Calculated properties

## underdense amorphous InGaZnO4 of density 4.75 g/cm³, O atom (neighbours Ga at 1.81 Å (which has 3 O), Ga at 1.91 Å (4 O), In at 2.22 Å (5 O); 3.14 Å from the defect) at an O vacancy (charge +2; the missing O was bonded to 1 In and 1 Ga; nearest metals In at 2.4 Å, Ga at 2.5 Å, In at 3.0 Å, Ga at 3.3 Å and Zn at 3.3 Å), broadened by 1 eV, energy scale aligned to the experimental peak of ZnO
r2SCAN with half a core hole results
remark: such values missed their lab check; a learned potential made the glass; includes a lasting rearrangement of the glass
leading-edge position of the O K-edge XAS at σ_abs = 0.25 Mb: 532.10 eV
O K-edge XAS centroid (528–548 eV): 538.81 eV
position of the 1st of 4 absorption peaks at the O K edge: 534.7 eV
O K-edge absorption peak energy (2nd of 4 peaks): 539.0 eV
energy position of peak 3 of 4 in the O K-edge absorption spectrum: 541.4 eV
4th peak energy in O K-XANES (of 4 peaks): 547.2 eV

## amorphous In-Ga-Zn oxide (In:Ga:Zn = 3:2:1), O atom (neighbours Ga at 1.91 Å (which has 5 O), In at 2.12 Å (6 O), In at 2.22 Å (6 O), In at 2.45 Å (6 O)), defect-free, quenched sample 7, 1 eV broadening, energy scale calibrated to ZnO's measured peak
LAK with a full core hole on r2SCAN geometries results
remark: such values missed their lab check; a learned potential made the glass
leading-edge position of the O K-edge XAS at σ_abs = 0.25 Mb: 531.54 eV
O K-edge XAS centroid (528–548 eV): 538.77 eV
position of the 1st of 3 absorption peaks at the O K edge: 533.1 eV
O K-edge absorption peak energy (2nd of 3 peaks): 535.5 eV
energy position of peak 3 of 3 in the O K-edge absorption spectrum: 537.9 eV

## amorphous 2:3:1 indium-gallium-zinc oxide, O atom (of a hydroxyl; neighbours In at 2.18 Å (which has 6 O), In at 2.35 Å (6 O), In at 2.36 Å (6 O); H at 0.974 Å; 0.97 Å from the defect) at interstitial H (charge +1; as a hydroxyl; nearest metals In at 2.7 Å, In at 2.8 Å, In at 2.9 Å, In at 2.9 Å and In at 3.0 Å), broadened by 1 eV, energy scale aligned to the experimental peak of ZnO
r2SCAN with a full core hole results
remark: such values missed their lab check; a learned potential made the glass
leading-edge position of the O K-edge XAS at σ_abs = 0.25 Mb: 533.45 eV
O K-edge XAS centroid (528–548 eV): 538.92 eV
position of the 1st of 3 absorption peaks at the O K edge: 536.5 eV
O K-edge absorption peak energy (2nd of 3 peaks): 538.7 eV
energy position of peak 3 of 3 in the O K-edge absorption spectrum: 541.9 eV

## amorphous Ga-Zn oxide (Ga:Zn = 1:5), O atom (neighbours Ga at 1.86 Å (which has 4 O), Zn at 2.02 Å (4 O), Zn at 2.11 Å (4 O), Zn at 2.14 Å (4 O)), defect-free, quenched sample 6, 1 eV broadening, energy scale calibrated to ZnO's measured peak
r2SCAN with half a core hole results
remark: such values missed their lab check; a learned potential made the glass
leading-edge position of the O K-edge XAS at σ_abs = 0.25 Mb: 532.42 eV
O K-edge XAS centroid (528–548 eV): 538.60 eV
position of the 1st of 2 absorption peaks at the O K edge: 536.3 eV
O K-edge absorption peak energy (2nd of 2 peaks): 545.0 eV

## amorphous 1:4:1 indium-gallium-zinc oxide, O atom (neighbours Ga at 1.87 Å (which has 4 O), Zn at 1.89 Å (4 O), Ga at 1.90 Å (5 O)), melt-quench model no. 5, without defects, 1 eV smearing, energy calibration from the experimental ZnO peak position
r2SCAN with a full core hole results
remark: such values missed their lab check; a learned potential made the glass
leading-edge position of the O K-edge XAS at σ_abs = 0.25 Mb: 532.69 eV
O K-edge XAS centroid (528–548 eV): 538.86 eV
position of the 1st of 2 absorption peaks at the O K edge: 534.4 eV
O K-edge absorption peak energy (2nd of 2 peaks): 543.6 eV

## amorphous Ga2O3, O atom (neighbours Ga at 1.86 Å (which has 4 O), Ga at 1.87 Å (4 O), Ga at 1.92 Å (4 O); 2.36 Å from the defect) at an O vacancy (charge 0; the missing O was bonded to 3 Ga; nearest metals Ga at 1.6 Å, Ga at 1.8 Å, Ga at 2.1 Å, Ga at 3.1 Å and Ga at 3.3 Å), 1 eV broadening, energy scale calibrated to ZnO's measured peak
LAK with a full core hole on r2SCAN geometries results
remark: such values missed their lab check; a learned potential made the glass
leading-edge position of the O K-edge XAS at σ_abs = 0.25 Mb: 532.17 eV
O K-edge XAS centroid (528–548 eV): 538.89 eV
position of the 1st of 4 absorption peaks at the O K edge: 533.2 eV
O K-edge absorption peak energy (2nd of 4 peaks): 537.0 eV
energy position of peak 3 of 4 in the O K-edge absorption spectrum: 539.9 eV
4th peak energy in O K-XANES (of 4 peaks): 542.9 eV

## amorphous In-Ga-Zn oxide (In:Ga:Zn = 2:1:1), O atom (neighbours Zn at 1.95 Å (which has 4 O), Zn at 1.97 Å (4 O), In at 2.13 Å (6 O), In at 2.21 Å (6 O)), defect-free, quenched sample 5, 1 eV broadening, energy scale calibrated to ZnO's measured peak
r2SCAN with half a core hole results
remark: such values missed their lab check; a learned potential made the glass
leading-edge position of the O K-edge XAS at σ_abs = 0.25 Mb: 532.07 eV
O K-edge XAS centroid (528–548 eV): 538.62 eV
position of the 1st of 3 absorption peaks at the O K edge: 534.7 eV
O K-edge absorption peak energy (2nd of 3 peaks): 538.5 eV
energy position of peak 3 of 3 in the O K-edge absorption spectrum: 546.9 eV

## amorphous 2:1:3 indium-gallium-zinc oxide, O atom (neighbours In at 2.00 Å (which has 6 O), In at 2.10 Å (6 O), In at 2.10 Å (5 O); 3.4 Å from the defect) at an O vacancy (charge 0; the missing O was bonded to 2 In and 2 Zn; nearest metals Zn at 1.6 Å, In at 1.7 Å, In at 2.4 Å, Zn at 2.4 Å and Zn at 3.7 Å), broadened by 1 eV, energy scale aligned to the experimental peak of ZnO
r2SCAN with a full core hole results
remark: such values missed their lab check; a learned potential made the glass
leading-edge position of the O K-edge XAS at σ_abs = 0.25 Mb: 531.32 eV
O K-edge XAS centroid (528–548 eV): 538.34 eV
position of the 1st of 2 absorption peaks at the O K edge: 532.8 eV
O K-edge absorption peak energy (2nd of 2 peaks): 539.6 eV

## amorphous Ga-Zn oxide (Ga:Zn = 1:1), O atom (neighbours Ga at 1.77 Å (which has 4 O), Ga at 1.78 Å (4 O)), defect-free, quenched sample 8, 1 eV broadening, energy scale calibrated to ZnO's measured peak
r2SCAN with half a core hole results
remark: such values missed their lab check; a learned potential made the glass
leading-edge position of the O K-edge XAS at σ_abs = 0.25 Mb: 531.96 eV
O K-edge XAS centroid (528–548 eV): 539.01 eV
position of the 1st of 3 absorption peaks at the O K edge: 536.7 eV
O K-edge absorption peak energy (2nd of 3 peaks): 542.2 eV
energy position of peak 3 of 3 in the O K-edge absorption spectrum: 545.2 eV

## amorphous In-Ga-Zn oxide (In:Ga:Zn = 1:2:1), O atom (neighbours Ga at 1.86 Å (which has 4 O), Ga at 1.88 Å (4 O), Zn at 1.90 Å (3 O); 2.85 Å from the defect) at an O vacancy (charge +2; the missing O was bonded to 1 In, 1 Ga and 2 Zn; nearest metals Ga at 2.5 Å, In at 2.6 Å, Zn at 2.6 Å, Zn at 3.4 Å and Ga at 3.5 Å), 1 eV broadening, energy scale calibrated to ZnO's measured peak
LAK with a full core hole on r2SCAN geometries results
remark: such values missed their lab check; a learned potential made the glass
leading-edge position of the O K-edge XAS at σ_abs = 0.25 Mb: 532.35 eV
O K-edge XAS centroid (528–548 eV): 538.68 eV
position of the 1st of 3 absorption peaks at the O K edge: 533.8 eV
O K-edge absorption peak energy (2nd of 3 peaks): 535.8 eV
energy position of peak 3 of 3 in the O K-edge absorption spectrum: 537.4 eV

## amorphous In-Ga oxide (In:Ga = 1:5), O atom (of a hydroxyl; neighbours Ga at 1.93 Å (which has 4 O), Ga at 2.03 Å (5 O), In at 2.46 Å (6 O); H at 0.997 Å; 1.0 Å from the defect) at interstitial H (charge +1; as a hydroxyl; nearest metals Ga at 2.5 Å, In at 2.6 Å, Ga at 2.6 Å, Ga at 2.7 Å and In at 2.8 Å), 1 eV broadening, energy scale calibrated to ZnO's measured peak
LAK with a full core hole on r2SCAN geometries results
remark: such values missed their lab check; a learned potential made the glass
leading-edge position of the O K-edge XAS at σ_abs = 0.25 Mb: 534.21 eV
O K-edge XAS centroid (528–548 eV): 539.66 eV
position of the 1st of 2 absorption peaks at the O K edge: 535.9 eV
O K-edge absorption peak energy (2nd of 2 peaks): 538.2 eV

## amorphous indium-gallium oxide (1:2 In:Ga), O atom (neighbours Ga at 1.96 Å (which has 5 O), Ga at 2.02 Å (5 O), In at 2.14 Å (5 O), Ga at 2.24 Å (6 O)), melt-quench model no. 1, without defects, 1 eV smearing, energy calibration from the experimental ZnO peak position
r2SCAN with a full core hole results
remark: such values missed their lab check; a learned potential made the glass
leading-edge position of the O K-edge XAS at σ_abs = 0.25 Mb: 532.43 eV
O K-edge XAS centroid (528–548 eV): 538.50 eV
position of the 1st of 3 absorption peaks at the O K edge: 534.1 eV
O K-edge absorption peak energy (2nd of 3 peaks): 539.0 eV
energy position of peak 3 of 3 in the O K-edge absorption spectrum: 544.0 eV

## amorphous In-Ga-Zn oxide (In:Ga:Zn = 1:3:6), O atom (neighbours Zn at 1.95 Å (which has 4 O), Zn at 1.96 Å (4 O), Zn at 2.01 Å (4 O), Zn at 2.11 Å (4 O); 2.0 Å from the defect) at an O vacancy (charge +2; the missing O was bonded to 1 Ga and 3 Zn; nearest metals Zn at 2.0 Å, Zn at 2.1 Å, Zn at 2.1 Å, Ga at 2.5 Å and Zn at 3.2 Å), 1 eV broadening, energy scale calibrated to ZnO's measured peak
LAK with a full core hole on r2SCAN geometries results
remark: such values missed their lab check; a learned potential made the glass
leading-edge position of the O K-edge XAS at σ_abs = 0.25 Mb: 531.70 eV
O K-edge XAS centroid (528–548 eV): 538.53 eV
position of the 1st of 4 absorption peaks at the O K edge: 533.0 eV
O K-edge absorption peak energy (2nd of 4 peaks): 536.8 eV
energy position of peak 3 of 4 in the O K-edge absorption spectrum: 541.8 eV
4th peak energy in O K-XANES (of 4 peaks): 545.3 eV

## amorphous gallium-zinc oxide (2:1 Ga:Zn), O atom (neighbours Ga at 1.87 Å (which has 4 O), Ga at 1.90 Å (4 O), Ga at 1.91 Å (4 O); 2.51 Å from the defect) at an O vacancy (charge 0; the missing O was bonded to 2 Ga and 1 Zn; nearest metals Ga at 1.6 Å, Zn at 1.8 Å, Ga at 2.3 Å, Ga at 2.5 Å and Zn at 3.4 Å), broadened by 1 eV, energy scale aligned to the experimental peak of ZnO
r2SCAN with half a core hole results
remark: such values missed their lab check; a learned potential made the glass
leading-edge position of the O K-edge XAS at σ_abs = 0.25 Mb: 533.13 eV
O K-edge XAS centroid (528–548 eV): 539.03 eV
position of the 1st of 3 absorption peaks at the O K edge: 535.1 eV
O K-edge absorption peak energy (2nd of 3 peaks): 537.0 eV
energy position of peak 3 of 3 in the O K-edge absorption spectrum: 539.1 eV